Calculated properties

We ran r²SCAN ΔSCF on r²SCAN+rVV10 geometries on a surface Ru atom (bonded to 9 Ru, and to C of the adsorbate; 0.1 Å above the adsorbate-free surface's top heavy atom) beside reacted EtI (split into C2H5 (on Ru) and I (on Ru)) on Ru(0001) (clean surface) (surface coverage 0.99 nm⁻²) (remark: its lab check passed, but had no case like this; other products may be lower) and found that its Ru 3d5/2 core-electron binding energy (CEBE) from E_F on a scale anchored to one measured line is 279.67 eV, its Ru 3d5/2 binding energy shift relative to the substrate peak is -0.32 eV, its initial-state contribution to the Ru 3d5/2 core-level shift relative to the substrate peak is -0.27 eV and its final-state (screening) contribution to the Ru 3d5/2 binding energy shift from the substrate line is -0.05 eV.

We ran PBEsol ΔSCF on r²SCAN+rVV10 geometries on a surface Ru atom (bonded to 6 Al and 4 Ru, and to Cl of the adsorbate; 0.1 Å above the adsorbate-free surface's top heavy atom; one of 2 alike) beside intact adsorbed SiH2Cl2 on clean RuAl(110) (surface coverage 1.00 nm⁻²) (remark: its lab check passed, but had no case like this; its calibration, in a metal, may not carry over; at best metastable, as a reacted form is lower) and found that its Ru 3d5/2 core-electron binding energy (CEBE) from E_F on a scale anchored to one measured line is 278.70 eV.